ion-pair dissociation channel e⁻ + C2H2 → CH⁻ + CH⁺ + e⁻ (gas phase), parent molecule: acetylene by ωB97M-V//ωB97X-D3(BJ) (remark: not checked against measurements) → thermochemical reaction threshold ΔE(0 K) 19.24 eV
c-BN, manganese atom occupying a boron lattice site, lowest-energy configuration for each charge state by DD-r²SCAN (remark: the spin is unsure; not checked against measurements) → min eig(Pij), elastic dipole tensor, q = +1, EF − E_VBM = 0 (positive for expansion) 20.1 eV, intermediate principal component of the defect elastic dipole in charge state +1, Fermi energy at the valence-band maximum, positive for a defect that expands the host 20.1 eV, most positive principal value of the elastic dipole tensor for charge state +1, Fermi level pinned at the VBM (positive for an expansive defect) 23.5 eV
Si2N2O in Cmc21, B on Si's site next to interstitial H, charge +1, spin 1/2, about C1 symmetry, nucleus: B with 1 O at 1.43 Å and 3 N at 1.52 to 1.70 Å, part of the defect, 1.64 Å from the atom with the most spin by r²SCAN on HSE06 geometries → e²qQ/h for ¹¹B -1.17 MHz, spin-up minus spin-down electron count in the atom's Voronoi cell -0.015 electrons
layered hexagonal (held flat) AlN, clamped to the wurtzite phase's (0001) plane at -1% biaxial strain by HSE06 on r²SCAN+rVV10 geometries (remark: not checked against measurements) → film energy relative to the wurtzite-type film 514.1 meV per formula unit
the gas-phase abstraction NbH3Cp2 + OH → NbH2Cp2 + H2O by ωB97X-D3(BJ) → length of the newly formed O–H bond in the second product 0.96 Å, Mayer bond order (MBO) of the newly formed O–H bond in the second product 1.00, Hirshfeld atomic charge of O in the second reaction product -0.33 e
amorphous InGaZnO4 of low density (5.53 g/cm³), O atom (bonded to 2 Ga and 1 Zn; to 1 Ga and 3 Zn without the defect; 2.73 Å from the defect) at interstitial H (charge -1; as H on metal; nearest metals Ga at 1.5 Å, Ga at 2.5 Å, Ga at 2.6 Å, Zn at 3.2 Å and Ga at 3.4 Å) by HSE06 on r²SCAN geometries (remark: such values missed their lab check; a learned potential made the glass; usually not the lowest form at this charge; includes a lasting rearrangement of the glass) → nuclear quadrupole coupling constant C_Q of ¹⁷O 2.81 MHz
Ta_Mo+V_Te defect complex in free-standing 2H-MoTe2 single layer by dielectric-dependent range-separated hybrid r²SCAN (remark: the defect holds the carrier little better than the perfect sheet does; such values missed their lab check) → (−/2−) thermodynamic transition level above the valence band edge 2.03 eV, (−/2−) thermodynamic transition level below the conduction band edge -0.13 eV, (-1/-2) charge transition level relative to the vacuum level -3.36 eV
hydroxylated wurtzite ZnO(0001), with 5.6 bridging OH per nm², surface Zn atom (bonded to 3 O, and to O of the adsorbate; 1.4 Å below the adsorbate-free surface's top heavy atom) beside the adsorbed product of the step OH* + CF3COOH → O2CCF3* + H2O, coverage 0.92 per nm² by r²SCAN+rVV10 (remark: the slab has an unscreened polarization field; the product may have lower forms) → min. Zn-O bond distance 1.93 Å, longest Zn–O bond length 1.94 Å, r(Zn_surf–O_ads) 2.04 Å
Ge–Si bond oxidation by peracetic acid in water (GeHF2–SiH3 cluster model of SiGe), reactants plus 3 explicit H2O, etchant conc. 1 M, multistep oxidative route by ωB97M-V/SMD//B3LYP-D4 (remark: this method missed its lab check; in ωB97M-V/SMD it lies below a neighboring minimum, so is no barrier from that side) → G_rel of the Si–O bond-forming, H-transfer transition state TS1 (25 °C, zero at separated reactants) 66.8 kJ/mol
hydrogenated amorphous silicon carbonitride (a-SiCN:H, 21 at.% H, Si46N32C26H28 cell), reaction Si-C + HF → Si-F + H-C of one molecule with one Si-C bond, at a typical Si–C linkage of 1.91 Å, target Si bonded to 2 N and 2 C, leaving C to 1 H and 3 Si, with Si–C–X angles of 97°, 112° and 127° by rev-vdW-DF2 on r²SCAN+rVV10 geometries (remark: the same calculation in r2SCAN+rVV10 missed its lab check on reaction energies; the glass is a bond-switching model; this glass's gap and easiest reactions may be those of defects) → overall reaction energy from the free gas molecule and guest-free glass to the product (negative if downhill) 0.66 eV
(CH3)3CN adsorbed on Mo/N-terminated β-Mo2N(001) by rev-vdW-DF2 (remark: this method missed its lab check) → E_f [CH4(g)/NH3(g)/H2(g) reference] 1.37 eV
regular network O atom close to the interface of amorphous Al2O3 on amorphous In3GaZn2O8, 1.4 Å into the amorphous In3GaZn2O8 from interface 2, total charge +1, reaction: O-H → H on another O, sought towards the channel's middle by HISS (remark: one path at one site in one model; an end point may not be fully relaxed; may include a change elsewhere in the stack; not checked against measurements) → Ea (forward) 0.13 eV, energy of the transition state relative to the final state 0.82 eV, reaction energy ΔEr (EFS − EIS) -0.69 eV
a-SiO2 with an OH site density of 4.1 sites/nm², reaction O-H* + Ru(chd)(CO)3 → O-Ru(CO)3(chd·H)* (Ru(chd)(CO)3 = tricarbonyl(1,3-cyclohexadiene)ruthenium) at a full inhibitor layer of butylphosphonic acid (bound by BuPO3H2 + OH* → PC4H10O3* + H2O; 3.4 per nm²), less one molecule per cell,, surface cell area 1.45 nm², p = 10 Pa by transition-state theory on optB88-vdW//r²SCAN+rVV10 (remark: not checked against measurements; one patch of a glass that a learned potential made; the slab has a lower form; with estimated vibrations) → log10[k(250 °C)/s⁻¹] for the adsorbed precursor state reacting -11.4
a-HfO2 with an OH site density of 6.7 sites/nm², reaction O-H* + Hf(OtBu)4 → O-Hf(OtBu)3* + tBuOH (Hf(OtBu)4 = tetrakis(tert-butoxo)hafnium) at a full inhibitor layer of (dimethylamino)trimethylsilane (bound by SiMe3(NMe2) + H* → SiC3H9* + C2H7N; 2.5 per nm²), simulation cell cross-section 1.19 nm² by HSE06-D3(BJ)//r²SCAN+rVV10 (remark: not checked against measurements; a surface atom is drawn up, over an unknown barrier; one patch of a glass that a learned potential made) → reaction energy from the separated reactants to the adsorbed products 0.16 eV, overall reaction energy, separated reactants to separated products 0.56 eV
a-WO3 with 4.1 OH/nm² (W native oxide model), bis(cyclopentadienyl)dihydridomolybdenum adsorbed, surface cell area 1.46 nm², p = 10 Pa by transition-state theory on HSE06-D3(BJ)//r²SCAN+rVV10 (remark: not checked against measurements; one patch of a glass that a learned potential made) → base-10 logarithm of the equilibrium fractional coverage of the intact adsorbate at 250 °C, without reactions -1.6
MoP in #187, ruthenium atom occupying a molybdenum lattice site by DFT (r2SCAN) → net Bader charge of ruthenium 0.07 e, atomic magnetic moment of ruthenium 0.0 μB, relaxation volume ΔV_rel -1.4 Å3, shortest ruthenium-phosphorus distance 2.46 Å, shortest ruthenium-molybdenum distance 3.14 Å
the gas-phase reaction MgCp2(C2H4) → MgCp2 + C2H4 by ωB97M-V//PBE0-D3(BJ) (remark: not checked against measurements; a ligand is only loosely held) → bond dissociation enthalpy at 298 K 4.7 kJ/mol, Gibbs energy change on reaction at 298 K and 1 bar -26 kJ/mol, Gibbs energy change on reaction at 500 K and 1 bar -52 kJ/mol, Gibbs energy change on reaction at 700 K and 1 bar -78 kJ/mol
β-Si3N4, nitrogen interstitial, charge +1, C1 symmetry, atom: the defect's N, with 1 N and 2 Si as neighbours by DFT (r2SCAN) (remark: the structure may be metastable in r2SCAN) → highest local vibrational mode (LVM) frequency with only this atom allowed to move 1219 cm⁻¹, middle principal Einstein frequency of the atom with the rest of the lattice held fixed 673 cm⁻¹, single-atom vibrational frequency in the softest direction with all other atoms frozen 387 cm⁻¹
InAs in #216, interstitial He at the (110) antiphase boundary, after shear displacement parallel to the boundary plane, starting from the ideal structure, defect charge q = 0 by DFT (r2SCAN) → helium Bader net charge at the most energetically favourable site within the fault -0.07 e, d_min(He–X) at the minimum-energy site in the fault, X = any neighbouring atom 2.661 Å, Bader charge on He in the bulk-like region far from the fault -0.07 e, He nearest-neighbour distance far from the fault plane 2.682 Å, relaxation volume at a bulk-like site far from the fault plane 3.7 Å3
alpha-Al2O3 in #167, rhenium atom occupying an aluminum lattice site, defect charge +1, spin magnetic moment 3 μB by DFT (PBEsol) → d_Re–O (3 nearest O) 1.98 Å, Re–O bond-stretching force constant (3 nearest O neighbours) 15.6 eV/Å², 4th to 6th shortest Re–O interatomic distance 2.03 Å, k_stretch(Re–O) for the 4th–6th nearest O 11.8 eV/Å²
Hf(N(CH3)2)N adsorbed on Hf/N-terminated HfN(100) by r²SCAN+rVV10//rev-vdW-DF2 (remark: the same calculation in rev-vdW-DF2 missed its lab check; the program warned about an electronic state) → E_f (vs. Hf(s), CH4(g), NH3(g), H2(g)) 0.29 eV
epitaxial Re strained to the in-plane lattice of Rh(111) by RPBE (remark: the same calculation in r2SCAN+rVV10 missed its lab check on wetting) → energy cost per film atom of growing monolayer 1 from strain-free bulk metal (negative when wetting is favoured) 0.26 eV, film growth energy per atom for monolayer 2, referenced to the relaxed bulk metal -0.11 eV, film growth energy per atom for monolayer 3, referenced to the relaxed bulk metal -0.03 eV, first-monolayer wetting energy per unit area relative to the bulk metal (negative = wetting) 0.64 J/m2, per-atom atomization energy of the first adsorbed monolayer, to free atoms and the bare substrate 6.79 eV, E_buried − E_overlayer per film atom, for the first monolayer under the top substrate layer -0.74 eV
amorphous In-Zn mixed oxide with a molar In-to-Zn ratio of 1:3, metal atom (of those within 4 Å) whose 1s level changes most at an O vacancy (charge +2) by HSE06 ΔSCF on r²SCAN geometries (remark: not checked against measurements; a learned potential made the glass; without the cell's charged background, about 0.2 eV higher per unit of positive charge; some sites include a lasting rearrangement of the glass) → Zn 2p core-level shift (CLS) averaged over 15 Zn sites and referenced to the mean Zn binding energy in the defect-free film 0.43 eV, Zn 2p BE shift vs. the defect-free film's Zn mean (lowest of 15 Zn sites) 0.03 eV, Zn 2p BE shift vs. the defect-free film's Zn mean (highest of 15 sites occupied by Zn) 0.70 eV, Zn 2p core-level shift (CLS) averaged over the 7 sites with 3 O as bonded neighbours and referenced to the mean Zn binding energy in the defect-free film 0.57 eV, Zn 2p core-level shift (CLS) averaged over the 8 sites with 4 O as bonded neighbours and referenced to the mean Zn binding energy in the defect-free film 0.31 eV
In2Bi in #194, at the r2SCAN equilibrium geometry by HSE06 + Boltzmann transport with a constant mean free path (remark: the same calculation in r2SCAN missed its lab check; without dispersion, so weakly bound layers or chains may lie too far apart; a component's sign depends on the scattering that is assumed) → ordinary Hall coefficient R0 at 295 K in a weak field parallel to a (negative for electron-like carriers) -5.01 ×10⁻¹⁰ m³/C, ordinary weak-field Hall coefficient at 295 K with the field along the c axis (negative for electron-like carriers) -2.36 ×10⁻¹⁰ m³/C, direction-averaged ordinary low-field Hall coefficient RH at 295 K (negative for electrons) -4.12 ×10⁻¹⁰ m³/C